Crystal & Symmetry & Method & Dimensionless spin-fluctuation-mediated repulsion μₛ \\
\hline
trigonal Sc6Sn2O & #164 & LDA & 2.2 \\